According to r²SCAN, Rb2BeO2 (space group I4/mmm) has a formation energy of -1.87 eV per atom.
According to r²SCAN+rVV10, Sc2MgGeP4 (space group Pc) has a net magnetization of 0.00 μ_B/atom.
According to r²SCAN+rVV10, 2H-WSe2 (space group P63/mmc) has a net magnetization of 0.00 μ_B/atom.
Experimentally, SbF3 (Ama2) has a formation enthalpy of -909 kJ/mol (298 K). At the r²SCAN level, SbF3 (space group P4212) (nonmagnetic calculation) shows a formation energy of -2.42 eV per atom.
According to r²SCAN+U, Cu2NiO3 (space group C2/m) has a calculated energy gap of 1.16 eV.
According to r²SCAN+U, Li3MnAl2NbO7 (space group Pca21) has a mean atomic volume of 9.0 Å³ per atom.
According to r²SCAN, NiCoO2 (space group R-3m) has a mean atomic volume of 9.2 Å³ per atom.
According to r²SCAN+U, Fe5In3O12 (space group P63/mmc) has a modulus of elasticity in shear of 75 GPa and a Young modulus of 198 GPa.